We ran r2SCAN+rVV10 on SrPtBi (I4_1md) and found that its ε″ (interband, 0.5 eV) is 26, its ε″ (interband, 0.75 eV) is 29, its ε″ (interband, 1 eV) is 13, its ε″ (interband, 1.25 eV) is 11, its ε″ (interband, 1.5 eV) is 18 and its ε″ (interband, 2 eV) is 12. When Sc2CrTeO8 (Cmmm) is calculated with r2SCAN, the electric field gradient Vzz at Sc is 2.65 ×10²¹ V/m², the EFG asymmetry (Sc) is 0.09, the Sc NQCC (absolute value) is 14.1 MHz, the maximum scandium nuclear quadrupole resonance (NQR) frequency is 3.02 MHz, the electric field gradient Vzz at Cr is 12.5 ×10²¹ V/m² and the EFG asymmetry (Cr) is 0.09. When Nb5ZnSn3 (P63/mcm) is calculated with r2SCAN, the ε″ (interband, 3 eV) is 14 and the ε″ (interband, 5 eV) is 10. When the 189Os Mössbauer spectrum of Na5OsO6 (C2/m) is calculated with r2SCAN, the isomer shift δ at the Os site referred to the iridium-189 source is -1.83 mm/s. We ran r2SCAN on Ca3Zr2O7 (Cmcm) and found that its average Bader volume per Ca atom is 12.6 Å^3, its average Bader volume per Zr atom is 9.9 Å^3 and its average Bader volume per O atom is 15.2 Å^3. We ran r2SCAN on SrZn(SeO4)2 (R-3) and found that its hole effective mass in the ab plane is 4.5 m_e and its effective hole mass along the crystallographic c axis is 12 m_e. When Ag2HgSnTe2S2 (C2) is calculated with r2SCAN+rVV10, the electron mass parallel to the b-axis is 0.067 m_e, the electron m* at 32° relative to the a–b plane normal is 0.085 m_e and the conduction-band effective mass at 32° from the a axis is 0.11 m_e. When Co19Si8B4 (C2) is calculated with r2SCAN, the average partial charge on cobalt by Bader partitioning is -0.14 e, the average partial charge on silicon by Bader partitioning is 0.47 e and the average partial charge on boron by Bader partitioning is -0.29 e. We ran r2SCAN shifted to the HSE06 gap on Cu4TiS4 (I-42m) and found that its ordinary index no at 589 nm (E ⊥ c) is 3.29 and its refractive index along the c axis at 589 nm is 3.31. When CaMnIn2Cl6 (R-3) is calculated with r2SCAN+U+rVV10, the conduction-band effective mass parallel to the ab plane is 1.0 m_e and the electron effective mass along the c axis is 0.47 m_e. We ran r2SCAN shifted to the HSE06 gap on ThMgIr2H6 (R-3m) and found that its ordinary index no at 589 nm (E ⊥ c) is 5.04 and its refractive index along the c axis at 589 nm is 4.36. When ScTiSb (P4/nmm) is calculated with r2SCAN, the bare plasma frequency ωpl is 1.90 eV, the root-mean-square Fermi velocity is 1.93 ×10⁵ m/s, the ρλ is 28.3 ×10⁻¹⁶ Ω m², the lowest plasma frequency ωp is 1.66 eV, the ωp,max is 2.01 eV and the best-axis ρλ is 24.8 ×10⁻¹⁶ Ω m². We ran r2SCAN+rVV10 on KPbTaSe4 (P21/m) and found that its electric field gradient Vzz at K is -0.41 ×10²¹ V/m², its EFG asymmetry (K) is 0.26, its K NQCC (absolute value) is 0.600 MHz, its maximum potassium nuclear quadrupole resonance (NQR) frequency is 0.303 MHz, its electric field gradient Vzz at Pb is 22.3 ×10²¹ V/m² and its EFG asymmetry (Pb) is 0.28. We ran r2SCAN on CsBiO3 (R-3) and found that its ΔE_hull is 0.0 meV/atom, its cohesive energy Ec is 3.54 eV per atom, its theoretical density is 6.39 g/cc and its E_form (SOC) is -1.151 eV per atom. When CuAu4Al3 (I4/mmm) is calculated with r2SCAN, the average partial charge on copper by Bader partitioning is 0.30 e, the average partial charge on gold by Bader partitioning is -1.49 e and the average partial charge on aluminum by Bader partitioning is 1.88 e. We ran r2SCAN+U on PbFePuO6 (P-31c) and found that its distance between the nearest plutonium and oxygen atoms is 2.00 Å, its distance between the nearest iron and oxygen atoms is 2.03 Å and its distance between the nearest lead and oxygen atoms is 2.53 Å. When CaMgNi3B (P6/mmm) is calculated with r2SCAN, the real relative permittivity (n² − k²) at 633 nm is -4.0 and the dielectric loss factor ε″ at 633 nm wavelength is 18. We ran r2SCAN+rVV10 on CsVPS5 (P-1) and found that its net spin moment is 0.12 μ_B/atom. We ran r2SCAN on Ta3Fe (Pm-3n) and found that its shear elastic modulus is 92.3 GPa, its Young modulus is 239 GPa, its Poisson's ratio ν is 0.29, its theoretical density is 15.1 g/cc, its K is 194 GPa and its universal anisotropy index (5G_V/GR + KV/KR − 6) is 0.77. When Ti2VO2(PO4)2 (P2_1/c) is calculated with r2SCAN+U, the O 2p electron count per atom (filled states) is 5.0 and the O 2p-band center vs. VBM (occupied states) is -5.54 eV. When kalsilite (KAlSiO4) (P63) is calculated with r2SCAN, the hole effective mass in the ab plane is 6.6 m_e and the effective hole mass along the crystallographic c axis is 1.4 m_e. We ran r2SCAN on CuHgCr4S8 (F-43m) and found that its Cu 3d electron count per atom (filled states) is 9.6, its occupied Cu 3d band center relative to the Fermi level is -1.92 eV, its Hg 5d electron count per atom (filled states) is 9.9, its occupied Hg 5d band center relative to the Fermi level is -7.06 eV, its Cr 3d electron count per atom (filled states) is 4.7 and its occupied Cr 3d band center relative to the Fermi level is -2.24 eV. When Pd3BiSe (Imma) is calculated with r2SCAN, the Pd 4d contribution to N(EF) in states per eV per Pd atom is 0.39, the Bi 6s contribution to N(EF) in states per eV per Bi atom is 0.034, the Bi 6p contribution to N(EF) in states per eV per Bi atom is 0.50 and the Se 4p contribution to N(EF) in states per eV per Se atom is 0.57. We ran r2SCAN on Ba2Pt4Ge3Sb (P-4m2) and found that its Sb NQCC (absolute value) is 240 MHz and its maximum antimony nuclear quadrupole resonance (NQR) frequency is 72.0 MHz.